Computed values

* restructured, hydroxylated h-La2O3(0001) surface bearing OH, after uptake of 5.0 HF molecules per nm², A = 1.20 nm² per surface cell: HSE06//r2SCAN+rVV10 (remark: a rebuilt layer, which a real surface needn't reach) vacuum-referenced VBM of the slab's upper half -6.50 eV, LUMO energy of the top half of the slab with respect to the vacuum level -0.97 eV